* In_6 cluster supported on a MoSe<sub>2</sub> monolayer, no chemical reaction with the support: HSE06+D3(BJ)//r2SCAN+rVV10 (remark: the same calculation in r2SCAN+rVV10 missed its lab check; a larger cell may hold a lower, longer shape) energy of the heaped or upright form less the flat-lying form 0.31 eV
* a 4-atom Nb cluster on α-cristobalite SiO2(101) with 4.9 F per nm², unreacted with the surface: rev-vdW-DF2 (remark: the same calculation in r2SCAN+rVV10 missed its lab check; rests on an intact structure that is metastable against reacting with the surface) energy of the heaped or upright form less the flat-lying form -0.42 eV